HfNbO4 (R-3m), -3% biaxial strain in the (0001) plane | DFT-LDA | density of states within about 0.2 eV of the Fermi energy 0.744 states/eV per atom
rock-salt VC (Fm-3m), at 20 GPa | DFT-LDA | density of states within about 0.2 eV of the Fermi energy 0.493 states/eV per atom | mean Fermi velocity ⟨v_F⟩ 5.158 10⁵ m/s
CPbSiSn, 2D form | GGA-PBE | density of states within about 0.2 eV of the Fermi energy 0.251 states/eV per atom
gold aluminum telluride AuAlTe2 (No. 156), -3.6% biaxial strain in the (0001) plane, other dimensions held | optB88-vdW | density of states within about 0.2 eV of the Fermi energy 0.271 states/eV per atom | mean Fermi velocity ⟨v_F⟩ 2.917 10⁵ m/s | ΔE vs. the undeformed cell 23.38 meV per atom | average in-plane stress (tensile positive) -3.349 GPa